First-principles data

GGA-PBE predicts that Br-site S ($\mathrm{S_{Br}}$) in a sheet of LiO$_{4}$Br (1 in 4) has a total spin magnetic moment of the cell of 1 Bohr magnetons and a largest local spin magnetic moment μ$_{spin}$ of 0.148 Bohr magnetons.